Calculated properties

Experiment gives ZnS (sphalerite, F-43m) a formation enthalpy of -202.9 kJ/mol (298 K). Within PET-OMAD-S+D3(BJ) (machine-learned potential), wurtzite ZnS (#186) is found to have a ΔH_f of -0.9 eV/atom. A (001)-oriented surface of WAl₁₂ (#204) (film thickness 11.3 Å) was studied in PBEsol, where its theoretical band gap equals 0.0 eV.